{"compound": "KPb2Cl6", "space_group": "P42/mnm", "method": "r2SCAN+rVV10", "reflectivity for light of wavelength 450 nm [%]": 9, "reflectivity for light of wavelength 550 nm [%]": 10, "reflectivity for light of wavelength 633 nm [%]": 11, "reflectivity for light of wavelength 650 nm [%]": 11}
{"compound": "cubic Nb-W compound NbW", "space_group": "Fd-3m", "method": "DFT-r2SCAN", "V/N [Å^3/atom]": 16.7}
{"compound": "C12H15ClFN", "space_group": "P21", "method": "r2SCAN+rVV10", "a-axis hole mass m_h,a [m_0]": 3.4, "m_h* along b [m_0]": 4.6}
{"compound": "orthorhombic Ta-Mo-Ir compound Ta3Mo2Ir", "space_group": "Cmmm", "method": "DFT-r2SCAN", "density of states at the Fermi level [per eV per atom]": 0.36}